Simulation summary

We ran r²SCAN-D4//ωB97X-D3(BJ) on the dissociative attachment process e + NiOI → O⁻ + NiI in the gas phase (remark: not checked against measurements) and found that its thermochemical threshold energy at 0 K is 2.55 eV. We ran HSE06 (relaxed in HSE06) on substitutional Cl on the O site in amorphous In-Zn-O (In:Zn = 1:2) (at an O site originally bonded to Zn at 2.02 Å, In at 2.09 Å, In at 2.13 Å, Zn at 2.22 Å, Fermi level at the conduction band minimum, against ½Cl2 and ½O2) (remark: a learned potential made the glass; not checked against measurements; one site in one model; may include the glass's own relaxation; the ion has left its site, so it's more like an interstitial near a neutral vacancy) and found that its formation energy (charge -1) is 1.96 eV. When chd adsorbed on Si-terminated hexagonal MoSi2(10-11) (chd: 1,3-cyclohexadiene) is calculated with optB88-vdW//rev-vdW-DF2 (remark: the same calculation in rev-vdW-DF2 missed its lab check on binding energies), the harmonic free energy of adsorption at 10 Pa (200 °C) is -0.09 eV, the harmonic free energy of adsorption at 10 Pa (300 °C) is 0.19 eV and the harmonic free energy of adsorption at 10 Pa (400 °C) is 0.46 eV. When the aqueous cleavage of the Si-N bond of Si(OSiH3)2(OH)-NHSiH3 (a cluster model of silicon oxynitride) by water (helped by H3PO4) (3 further explicit waters, etchant at 1 mol/L, associative path) is calculated with r²SCAN-D4/SMD//B3LYP-D4 (remark: this method missed its lab check; the change with temperature is unreliable; ωB97M-V's Si-N barriers are far below those from measured etch rates), the log10 of the Eyring rate per bond in s⁻¹ (80 °C, 1 mol/L of etchant) is 2.5 and the log10 of the Eyring rate per bond in s⁻¹ (160 °C, 1 mol/L of etchant) is 2.4. When the gas-phase encounter complex of SiCl3(CH2CH2CH3) and Si(NH2)(OSiH3)3 leading to SiCl2(NH2)(CH2CH2CH3) and SiCl(OSiH3)3 (singlet; second reactant: a molecular model of an amino group on oxide; surface modeled: silicon oxynitride) is calculated with ωB97X-D3(BJ), the Si-Cl distance (bond that the reaction forms) is 3.72 Å and the Si-Cl Mayer bond order (bond that the reaction forms) is 0.03. When the reaction CCCC* → 2 C2* on Al/Ni-terminated NiAl(110) is calculated with RPBE//rev-vdW-DF2 (remark: not checked against measurements), the reaction energy (each species adsorbed separately) is -0.49 eV. We ran r²SCAN+rVV10//rev-vdW-DF2 on SiHOC(CH3)(CHC(CH3)(O))(ads) on Ru(10-11) (remark: the same calculation in rev-vdW-DF2 missed its lab check; some starts fell apart, so it may be short-lived) and found that its formation energy (against CH4(g), H2O(g), SiH4(g) and H2(g)) is 1.79 eV. We ran binary-encounter-Bethe (BEB) theory on Hartree-Fock orbitals with an ωB97M-V threshold on gaseous TeHF (name: fluorohydridotellurium) (remark: not checked against measurements) and found that its electron-impact ionization rate coefficient (Maxwellian electrons, kT = 2 eV) is 3e-16 m³/s, its electron-impact ionization rate coefficient (Maxwellian electrons, kT = 3 eV) is 2e-15 m³/s, its electron-impact ionization rate coefficient (Maxwellian electrons, kT = 5 eV) is 1.1e-14 m³/s and its electron-impact ionization rate coefficient (Maxwellian electrons, kT = 10 eV) is 4.7e-14 m³/s. When a threefold-coordinated C atom with one dangling bond and three Si neighbours, near the interface between Al2O3 and 4H-SiC(0001) (1.0 Å into the 4H-SiC from interface 2, the C face, (000-1), of 4H-SiC against Al2O3, total charge 0, reaction: C-H → bare C + H in a nearby bond) is calculated with r²SCAN + transition-state theory with a kT/h prefactor (remark: one path at one site in one model; the products have a lower arrangement; the same calculation in HSE06 missed its lab check), the log10 of the zero-point-corrected reverse rate per second (at 125 °C) is -2.7 and the log10 of the zero-point-corrected reverse rate per second (at 400 °C) is 3.9. When the reaction GaCH3* → Ga* + CH3* (decomposition of an adsorbed fragment; the group's CH3 moves to a surface Ge atom that is two bonds from its site) bridging the two atoms of one dimer (Ge and Ge) on otherwise clean Si(001)-2×1, with its top layer of Ge (2.36 nm² cell) is calculated with transition-state theory on rev-vdW-DF2//r²SCAN+rVV10 (remark: r2SCAN+rVV10 missed its lab check on barriers; the surface rearranged as it relaxed), the log10 of the rate constant of crossing the barrier in s⁻¹ (from the start of the path, 400 °C) is 6.8, the log10 of the rate constant of crossing the barrier in s⁻¹ (from the start of the path, 600 °C) is 8.2, the log10 of the rate constant of crossing the barrier in s⁻¹ (from the start of the path, 800 °C) is 9.0 and the log10 of the rate constant of crossing the barrier in s⁻¹ (from the start of the path, 1000 °C) is 9.6. When wurtzite AlN with oxygen substituted on 6.25% of anion sites and a compensating cation-vacancy concentration of 2.08% of cation sites ((0001) film at -1% biaxial strain, Al47N45O3 cell, single domain) is calculated with r²SCAN+rVV10, the clamped-ion piezoelectric constant e33 is -0.47 C/m², the internal-strain part of the piezoelectric constant e33 is 1.77 C/m² and the clamped-ion elastic constant C33 is 482 GPa. We ran HSE06 on a substitutional chromium atom (Cr_Si) in Si-I (ground-state configuration in each charge state) and found that its change in formation energy at a hydrostatic volume change of -1.5% (charge 0) is 46 meV, its change in formation energy at a hydrostatic volume change of +1.5% (charge 0) is -47 meV, its change in formation energy at -2% biaxial strain in the (001) plane in the most favourable orientation (charge 0) is 46 meV, its change in formation energy at +2% biaxial strain in the (001) plane in the most favourable orientation (charge 0) is -104 meV, its change in formation energy at -1% strain under uniaxial stress along [110] in the most favourable orientation (charge 0) is 14 meV and its change in formation energy at +1% strain under uniaxial stress along [110] in the most favourable orientation (charge 0) is -22 meV. When a Si dangling bond (backed by three Si) near the interface of SiO2 on Si0.75Ge0.25(001) strained to Si (0.8 Å into the Si0.75Ge0.25 from interface 2, total charge +1, reaction: Si-H + H on an anion → bare Si + H2) is calculated with HISS (remark: one path at one site in one model; the H2 is bound to the site; the reactants have a lower arrangement; the same calculation in HSE06 missed its lab check), the energy of the initial state relative to the neutral dangling bond alone, H2 in the gas and a hole at the valence edge of Si0.75Ge0.25 is 0.16 eV. When a (210) slab of AlRh [Pm-3m] (outer planes as cut: Al/Rh/Al/Rh at depths of 0.0/0.7/1.3/2.0 Å) is calculated with optB88-vdW//rev-vdW-DF2 (remark: not checked against measurements), the surface energy (at mid-range chemical potentials) is 2.04 J/m2. When InMe3 adsorbed on chlorinated rutile TiO2(110), with 2.6 terminal Cl and 2.6 bridging Cl per nm² (coverage 0.87 per nm², reacted: split into InCH3 (on Cl and O) and C2H6 (unbound), 2 In-C bonds opened and 1 C-C bond formed) is calculated with rev-vdW-DF2//r²SCAN+rVV10 (remark: not checked against measurements; depends on the slab's thickness; other products may be lower), the reactive adsorption energy from the gas (negative if exothermic) is -2.90 eV. When the gas-phase dissociative ionization e⁻ + Ge(SiH3) → Ge⁺ + SiH3 + 2 e⁻ is calculated with B2GP-PLYP-D3(BJ)//ωB97X-D3(BJ) (remark: not checked against measurements), the thermochemical threshold energy at 0 K is 10.06 eV.